Simulation summary

gaseous SbH2(NHMe)⁻, doublet, anion of: dihydrido(methylamido)antimony | ωB97X-D3(BJ) (remark: the ion is at best metastable) | Sb Hirshfeld charge -0.27 e | lowest partial atomic charge (Hirshfeld) on a lone hydrogen attached to the central antimony -0.18 e | maximum Hirshfeld charge q of an individual terminal H on the central Sb atom -0.11 e | Hirshfeld charge on the methylamido ligand -0.45 e | Hirshfeld spin density on Sb 0.62 | minimum spin population (Hirshfeld) of a terminal hydrogen atom bound to the central antimony 0.02
gaseous SbF2⁻, singlet, anion of: antimony difluoride | ωB97X-D3(BJ) | Sb Hirshfeld charge -0.28 e | Hirshfeld charge q(F) per atom -0.36 e
gaseous SbH, name: antimony monohydride | ωB97X-D3(BJ) | Sb Hirshfeld charge 0.07 e | H Hirshfeld charge -0.07 e | Hirshfeld spin density on Sb 1.96 | Hirshfeld spin density on H 0.04
gaseous Sb(SH)2, name: bis(sulfanyl)antimony | ωB97X-D3(BJ) | Sb Hirshfeld charge 0.20 e | Hirshfeld charge on each SH ligand -0.10 e | Hirshfeld spin density on Sb 0.79 | Hirshfeld spin population on each sulfanyl ligand 0.11
gaseous Sb(vinyl), name: vinylantimony | ωB97X-D3(BJ) | Sb Hirshfeld charge 0.13 e | Hirshfeld charge on the vinyl group -0.12 e | Hirshfeld spin density on Sb 1.81 | vinyl ligand spin population (Hirshfeld analysis) 0.19
gaseous SbO2Br⁺, doublet, cation of: bromodioxoantimony | ωB97X-D3(BJ) | Sb Hirshfeld charge 1.02 e | min. signed Hirshfeld charge on one O atom -0.24 e | maximum O partial atomic charge (Hirshfeld) -0.03 e | Br Hirshfeld charge 0.25 e | Hirshfeld spin density on Sb 0.03 | min. Hirshfeld spin on one O atom -0.01
gaseous SbCl2(SH)⁻, doublet, anion of: dichloro(sulfanyl)antimony | ωB97X-D3(BJ) | Sb Hirshfeld charge 0.14 e | min. signed Hirshfeld charge on one Cl atom -0.48 e | maximum Cl partial atomic charge (Hirshfeld) -0.45 e | Hirshfeld partial charge of the hydrosulfido ligand -0.21 e | Hirshfeld spin density on Sb 0.81 | min. Hirshfeld spin on one Cl atom 0.04